First-principles data

Calculations on the gas-phase oxidative addition Pt(acac)2 + CH3OH → PtH(CH3O)(acac)2 (acac: acetylacetonate) with ωB97M-V//ωB97X-D3(BJ) (remark: this method missed its lab check on transition metals' reaction enthalpies) yield a ΔH_r(T = 298 K) of 99.5 kJ/mol, a ΔG_r at 1 bar and 100 °C of 159.5 kJ/mol, a ΔG_r at 1 bar and 200 °C of 176.2 kJ/mol, a ΔG_r at 1 bar and 300 °C of 192.9 kJ/mol and a ΔG_r at 1 bar and 400 °C of 209.4 kJ/mol.

Calculations on the gas-phase ligand exchange TiHI3 + BH3 → TiH2I2 + BH2I with ωB97M-V//ωB97X-D3(BJ) (remark: not checked against measurements) yield a ΔH_r(T = 298 K) of 106.3 kJ/mol, a ΔG_r at 1 bar and 100 °C of 95.8 kJ/mol, a ΔG_r at 1 bar and 200 °C of 92.2 kJ/mol, a ΔG_r at 1 bar and 300 °C of 88.4 kJ/mol and a ΔG_r at 1 bar and 400 °C of 84.4 kJ/mol.

With r2SCAN-D4//ωB97X-D3(BJ), we obtain for the gas-phase ligand exchange Ru(acac)2(CO)2 + AlCl3 → Ru(acac)Cl(CO)2 + Al(acac)Cl2 (acac: acetylacetonate) (remark: not checked against measurements) a ΔH_r(T = 298 K) of -67.8 kJ/mol.

With PW6B95-D3(BJ)//ωB97X-D3(BJ), we obtain for the gas-phase ligand exchange InCl3 + GeH4 → InHCl2 + GeH3Cl (remark: not checked against measurements) a ΔH_r(T = 298 K) of 22.3 kJ/mol.

With PW6B95-D3(BJ)//ωB97X-D3(BJ), we obtain for the metathesis reaction SiBr₃CH₃ + Al(CH₃)₃ → SiBr₂(CH₃)₂ + Al(CH₃)₂Br in the gas phase (remark: not checked against measurements) a ΔH_r(T = 298 K) of -94.6 kJ/mol.

With ωB97M-V//ωB97X-D3(BJ), we obtain for the gas-phase proton-transfer reaction NbF₅ + HBr → NbBrF₄ + HF (remark: this method missed its lab check on transition metals' reaction enthalpies) a ΔH_r(T = 298 K) of 35.8 kJ/mol, a ΔG_r at 1 bar and 100 °C of 34.0 kJ/mol, a ΔG_r at 1 bar and 200 °C of 33.6 kJ/mol, a ΔG_r at 1 bar and 300 °C of 33.2 kJ/mol and a ΔG_r at 1 bar and 400 °C of 32.9 kJ/mol.

Calculations on the gas-phase proton-transfer reaction Ta(OH)₂Cl₃ + H₂O → Ta(OH)₃Cl₂ + HCl with CCSD(T)//ωB97X-D3(BJ) (remark: the same calculation in ωB97M-V missed its lab check on transition metals' reaction enthalpies) yield a ΔH_r(T = 298 K) of -2.6 kJ/mol.

With r2SCAN-D4//ωB97X-D3(BJ), we obtain for the gas-phase oxidative addition Mo(EtCp)2 + Si2H6 → Mo(EtCp)2(SiH3)2 (remark: the same calculation in ωB97M-V missed its lab check on transition metals' reaction enthalpies) a ΔH_r(T = 298 K) of -169.3 kJ/mol.